Computed values

Lu2GeO5 (space group #15) / r²SCAN / ⟨q_Bader⟩(Lu) 2.24 e / ⟨q_Bader⟩(Ge) 2.46 e / ⟨q_Bader⟩(O) -1.39 e
manganese difluoride (space group #205) / r²SCAN+U / ⟨q_Bader⟩(Mn) 1.66 e / ⟨q_Bader⟩(F) -0.83 e
Cs2TlCaCl5 (space group P4/mmm) / r²SCAN+rVV10 / ⟨q_Bader⟩(Cs) 0.87 e / ⟨q_Bader⟩(Tl) 0.77 e / ⟨q_Bader⟩(Ca) 1.57 e / ⟨q_Bader⟩(Cl) -0.82 e
CsUF5 (space group Imma) / r²SCAN+U / ⟨q_Bader⟩(Cs) 0.95 e / ⟨q_Bader⟩(U) 2.83 e / ⟨q_Bader⟩(F) -0.76 e
WO3 (space group P212121) / r²SCAN / ⟨q_Bader⟩(W) 3.18 e / ⟨q_Bader⟩(O) -1.06 e
Ba2GaAl3 (space group Pmm2) / r²SCAN / ⟨q_Bader⟩(Ba) 1.22 e / ⟨q_Bader⟩(Ga) -1.70 e / ⟨q_Bader⟩(Al) -0.25 e
PtIrTe4 (space group #10) / r²SCAN+rVV10 / ⟨q_Bader⟩(Pt) -0.46 e / ⟨q_Bader⟩(Ir) -0.40 e / ⟨q_Bader⟩(Te) 0.22 e
Pt6Bi2As (space group #12) / r²SCAN / ⟨q_Bader⟩(Pt) -0.38 e / ⟨q_Bader⟩(Bi) 0.97 e / ⟨q_Bader⟩(As) 0.37 e
Hg3ZrS2Cl6 (space group P21/c) / r²SCAN+rVV10 / ⟨q_Bader⟩(Hg) 0.71 e / ⟨q_Bader⟩(Zr) 2.45 e / ⟨q_Bader⟩(S) -0.34 e / ⟨q_Bader⟩(Cl) -0.65 e
KCoO2 (space group #129) / r²SCAN+U / ⟨q_Bader⟩(K) 0.83 e / ⟨q_Bader⟩(Co) 1.58 e / ⟨q_Bader⟩(O) -1.21 e
Ba4SnSb (space group #141) / r²SCAN / ⟨q_Bader⟩(Ba) 1.15 e / ⟨q_Bader⟩(Sn) -2.48 e / ⟨q_Bader⟩(Sb) -2.13 e
C10H10CrO5S (space group #2) / r²SCAN+rVV10 / ⟨q_Bader⟩(Cr) 1.28 e / ⟨q_Bader⟩(H) 0.04 e / ⟨q_Bader⟩(C) 0.41 e / ⟨q_Bader⟩(O) -1.21 e / ⟨q_Bader⟩(S) 0.26 e